DFT results

Compound & Space group & Method & Result \\
\hline
CeRh3B2 & #191 & DFT (r2SCAN) & Rh–B nearest-neighbor distance 2.20 angstrom; shortest Ce–Ce bond length 3.05 angstrom \\
Ti4Mn3Cu & #47 & DFT (r2SCAN) & Cu local moment -0.05 μB \\